{"formula": "Y3Pt2Ni", "sg": "P21/m", "case": "Sc substituting for Y (next to 1 Ni and 6 Pt), 1 in 12", "xc": "DFT-LDA", "D(E) averaged from about 0.4 eV below to about 0.4 eV above EF [states/eV per atom]": 0.654}
{"formula": "tetragonal Ni3 Pt1 Sb4 Sr2", "sg": "P-4m2", "case": "neutral V_{Ni} defect (4-fold site), pure-element reservoirs, 30-atom supercell", "xc": "PET-OMat-S (machine-learned potential)", "formation enthalpy [eV]": -0.06}
{"formula": "tetragonal H4 K1 Mg1 Rb1(100) surface", "sg": "I4mm", "case": "4.1 Å thick film", "xc": "HSE06 hybrid DFT", "slab thickness d between the centres of the outermost atoms [angstrom]": 3.155, "minimum interatomic distance [angstrom]": 1.944}
{"formula": "Ta2W2O11", "sg": "R-3m", "case": "sheet, 1 layer", "xc": "r2SCAN+D3(BJ)", "mean NN distance [angstrom]": 1.811, "thickness d from the bottommost to the topmost atom [angstrom]": 9.136, "lattice constant a [angstrom]": 5.677}
{"formula": "hexagonal Ba1 Ir1", "sg": "P63/mmc", "case": "neutral V_{Ir} defect (site 1 of 2), calculated in a cell of 32 atoms", "xc": "r2SCAN+SOC", "D(E) averaged from about 0.4 eV below to about 0.4 eV above EF [states/eV per atom]": 1.086}
{"formula": "tetragonal Al5 Fe4 Ni1(110) surface", "sg": "P4/mmm", "case": "8.1 Å thick film", "xc": "HSE06 hybrid DFT", "D(E) averaged from about 0.2 eV below to about 0.2 eV above EF [states/eV per atom]": 0.300, "DOS spin polarization near EF [%]": -14.75, "largest single-site spin moment (m_max) [Bohr magnetons]": 2.887}
{"formula": "orthorhombic magnesium metasilicate perovskite", "xc": "DFT-LDA", "computed largest energy gap near the Fermi level [eV]": 5.947, "computed HOMO-LUMO energy gap ΔEHL [eV]": 5.947, "measured": "MgSiO3 (enstatite, Pbca): band gap 8.8 eV (300 K, normal-incidence specular reflectance)"}
{"formula": "orthorhombic Ni2B (dinickel boride)", "sg": "Pnma", "case": "(001) surface plane, 9.3 Å thick film", "xc": "PET-OMat-S (machine-learned potential)", "γ_surf [J m⁻²]": 2.23}
{"formula": "monoclinic Sb2 Se1 Te2", "sg": "Cm", "xc": "r2SCAN+D3(BJ)", "E_form [eV/atom]": -0.17}
{"formula": "hexagonal Al3 Ti1 Zr2", "sg": "P63/mmc", "xc": "vdW-DF3-opt2", "D(E) averaged from about 0.4 eV below to about 0.4 eV above EF [states/eV per atom]": 0.953}
{"formula": "rhombohedral ordered CdS0.2Se0.6Te0.2(11-20) surface", "sg": "R3m", "case": "6.5 Å thick film", "xc": "DFT (PBEsol)", "E_vac − E_CBM [eV]": 4.08}
{"formula": "tetragonal Ag1 Al1 Cu2(110) surface", "sg": "P4mm", "case": "8.7 Å thick film", "xc": "r2SCAN meta-GGA", "computed bandgap [eV]": 0.00}
{"formula": "Nb3Al2C", "sg": "P4132", "case": "F substituting for C, 1 in 4", "xc": "r2SCAN+rVV10", "remark": "doubtful: it includes the strain energy of another functional's geometry", "substitutional energy [eV]": -0.76}
{"formula": "Ba2Pd5B4", "sg": "C2/m", "xc": "r2SCAN meta-GGA", "lattice constant a [angstrom]": 10.35, "b lattice parameter [angstrom]": 5.627, "lattice constant c [angstrom]": 7.576}
{"formula": "tetragonal Ga4 Ir3 Pt1(110) surface", "sg": "P4/mmm", "case": "10.3 Å thick film", "xc": "vdW-DF3-opt2", "D(E) averaged from about 0.2 eV below to about 0.2 eV above EF [states/eV per atom]": 0.358}
{"formula": "W2SeTe3", "sg": "P-3m1", "case": "neutral W-on-Te antisite (site 1 of 3), 48-atom cell, from the pure elements", "xc": "r2SCAN+rVV10", "formation enthalpy [eV]": 4.86}